HSE gives Sr₅MgS₆ in C2/m (+2.4% strain along the [010] axis, no transverse cell relaxation) (remark: without LO-TO splitting) an ω_max(Γ) of 258 cm-1. GGA-PBEsol gives CdScAlSe₃Te in P1 (remark: without LO-TO splitting) an ω_max(Γ) of 357 cm-1.